First-principles data

Crystal, Space group, measured, Theory, Density [g/cm³], Energy above competing phases [meV/atom], Cohesive energy [eV/atom]
V2O5, "Cmcm, no. 63", "V2O5 (Pmmn): density 3.36 g/cm³ (293 K), cohesive energy 5.56 eV per atom", r2SCAN+rVV10, 3.94, 131, 5.81